a vacancy on the Ge site near the interface of SiO2 and relaxed Si0.25Ge0.75 (001) (3.3 Å into the Si0.25Ge0.75 from interface 2, at a site bonded to 3 Ge + 1 Si) was studied in r2SCAN (remark: one site in one model; a nearby site is lower; a lower state of another sort isn't counted; the same calculation in HSE06 missed its lab check), where its Fermi level position above the Si0.25Ge0.75 VBM where the stable charge state changes between -1 and -2 equals 0.42 eV.